Computed values

HSE06 on r2SCAN geometries run on amorphous InGaZnO4, O atom (bonded to 1 In, 1 Ga and 1 Zn; 2.93 Å from the defect) at an O vacancy (charge +2; the missing O was bonded to 1 In, 2 Ga and 1 Zn; nearest metals Ga at 2.2 Å, Ga at 2.2 Å, In at 2.3 Å, Zn at 2.7 Å and In at 3.3 Å) (remark: such values missed their lab check; a learned potential made the glass) finished: quadrupole coupling C_Q of ¹⁷O = 4.14 MHz
HSE06 on r2SCAN geometries run on amorphous InGaO_x (In/Ga = 3/1), O atom (bonded to 4 In; 2.97 Å from the defect) at an O vacancy (charge 0; the missing O was bonded to 1 In and 2 Ga; nearest metals Ga at 2.0 Å, In at 2.0 Å, Ga at 2.7 Å, Ga at 3.2 Å and In at 3.5 Å) (remark: such values missed their lab check; a learned potential made the glass) finished: quadrupole coupling C_Q of ¹⁷O = 3.30 MHz
HSE06 on r2SCAN geometries run on amorphous In-Ga-Zn-O (In:Ga:Zn = 1:3:6), O atom (bonded to 1 Ga and 3 Zn; 3.24 Å from the defect) at interstitial H (charge -1; as a hydroxyl; nearest metals Zn at 2.4 Å, Zn at 2.5 Å, Zn at 2.6 Å, Ga at 2.6 Å and Zn at 3.0 Å) (remark: such values missed their lab check; a learned potential made the glass; metals trap two of the electrons, and in HSE06 such forms are almost never as stable as charge +1; includes a lasting rearrangement of the glass; the sign means little, as η is near 1) finished: quadrupole coupling C_Q of ¹⁷O = -2.13 MHz